DFT results

Formula, Space group, System, Theory, Result
intermetallic La2Pd2In, "P4/mbm, #127", -, MN15-L, density of states within about 0.4 eV of the Fermi level 0.682 states/eV per atom
Y5Ge3 (yttrium germanide), "P6_3/mcm, #193", "Ge-site Au (Au_Ge), 1 in every 12 substituted", OFR2, density of states within about 0.4 eV of the Fermi level 0.650 states/eV per atom
Ni5InP (nickel indium phosphide), "P4/mmm, #123", "P-site S (S_P), 1 in every 4 substituted", HSE06, density of states within about 0.4 eV of the Fermi level 0.223 states/eV per atom
Ag2PbBr4 (silver lead bromide), "C2/m, #12", "Br-site Cl (Cl_Br) (2-fold site), 1 in every 16 substituted", mBEEF, calculated widest gap near the Fermi level 2.950 eV; calculated gap between filled and empty levels 2.950 eV
Hf2ZrPd4Si4 (hafnium zirconium palladium silicide), "Immm, #71", -, HSE06, calculated band gap 0.00 eV
NaCd2InS4 (sodium cadmium indium sulfide), "Cm, #8", -, r2SCAN, bulk modulus 48 GPa
Ti4NbGa3, I4/mcm, "(101) surface, 9.0 Å film", r2SCAN, calculated band gap 0.00 eV
Zr2Hf3C3N2, "Cm, #8", "C-site B (B_C) (site 3 of 3), 1 in every 9 substituted", HSE06, density of states within about 0.4 eV of the Fermi level 0.169 states/eV per atom